## low quartz (silicon(IV) oxide), interstitial Au diffusion, path: the lowest for long-range travel along one line, charge +1
DFT-PBEsol results
remark: a rival form or path lies close; not checked against measurements
lowest principal value of the elastic dipole difference, saddle point minus orientation-averaged ground state (positive = expansive): -2.4 eV
intermediate principal component of the activation elastic dipole, saddle point minus orientation-averaged ground state (positive if it expands the crystal): 1.1 eV
largest principal value of the saddle-point elastic dipole tensor relative to the orientationally averaged ground-state dipole tensor (positive for lattice expansion): 4.7 eV

## SrAg2Ge2 (space group I4/mmm), r2SCAN structure
DFT-PBEsol results
average Fermi velocity: 8.85 ×10⁵ m/s

## wurtzite AlN doped with 16.7% Lu on the cation sites, (0001)-oriented film at -1% biaxial strain, single Al₄₀Lu₈N₄₈ special quasirandom structure
r2SCAN+rVV10 results
remark: not checked against measurements
open-circuit longitudinal sound velocity along the c axis: 8.34 km s⁻¹

## Ru(0001) with 8.9 F per nm² on its terrace, etch step *RuO + *F → RuOF(g) (the Ru is an adatom, and takes F from the terrace), 1.01 nm² cell
r2SCAN+rVV10 results
remark: not checked against measurements; a structure isn't fully relaxed; the open-shell product is less sure
desorption energy of the volatile product: 4.57 eV

## monoclinic (P21/c) Hf0.5Zr0.5O2 with Sc on 18.8% of the cation sites and compensating vacancies on 4.69% of the O sites, stress-free, one quasi-random Hf13Zr13Sc6O61 cell
DFT-PBEsol results
remark: not checked against measurements
min(a_pc, b_pc, c_pc): 5.128 Å
pseudocubic lattice parameter b_pc, with a_pc ≤ b_pc ≤ c_pc: 5.145 Å
longest edge of the pseudocubic cell: 5.277 Å

## the gas-phase dissociation NHEt⁻ → NEt + H⁻, parent molecule: ethylaminyl radical
ωB97M-V//ωB97X-D3(BJ) results
remark: not checked against measurements
reaction energy for dissociation at 0 K: 3.40 eV

## reaction Mo(C6H6)2* + O* → Mo(C6H6)* + cyclo[CH(O)CHCHCHCHCH]* on Mo(321)
rev-vdW-DF2 results
remark: this method puts whole depositions too far uphill
reaction energy relative to isolated adsorbed species, without coadsorbate interactions: 0.36 eV

## interstitial O in amorphous InGaZnO4 (cooled at 3 K/ps), mean over sites, Fermi level at the conduction band minimum, against ½O2
DD-PBE0 results
remark: a learned potential made the glass; not checked against measurements, and a related check on crystals missed
ΔE_f (charge 0): 0.98 eV
ΔE_f (charge -2): -1.71 eV

## Nb (space group Im-3m), Zn on Nb's site next to a vacancy of Nb, in the lowest form on its migration path
RPBE results
remark: the same calculation in PBEsol missed its lab check
defect relaxation volume: -11.4 Å³

## reaction [Ni(C₂HO₄)(H₂O)₅]⁺ ⇌ [Ni(C₂O₄)(H₂O)₄] + H₂O + H⁺ in aqueous solution, ligand, in any protonation state: oxalate
ωB97M-V/SMD//B3LYP-D4 with 12 explicit outer waters results
remark: this method missed its lab check; the method's mean absolute error on like measurements is 1.6 log units
acid ionization constant (pK_a) at 25 °C: -2.7
standard Gibbs free energy change for the reaction at 25 °C: -15.2 kJ mol⁻¹

## Hf(NMe2)4 adsorbed on bare monoclinic HfO2(-111), molecular adsorption, coverage 0.76 nm⁻²
rev-vdW-DF2//r2SCAN+rVV10 results
remark: not checked against measurements
adsorption energy (negative if bound): -3.16 eV

## bare, unpassivated (0001) surface of the α polymorph of Al₂O₃, Cl atom (in Cl3Sn; bonded to Sn, and to Al of the surface; one of 3 alike) of reacted SnCl4 (split into Cl3Sn (on Al and O) and Cl (on Al)), adsorbed at an areal density of 0.73/nm²
r2SCAN ΔSCF on r2SCAN+rVV10 geometries results
remark: not checked against measurements; other products may be lower
ΔBE_initial(Cl 2p3/2) vs. Cl bonded to Sn in SnCl₄(g): 0.57 eV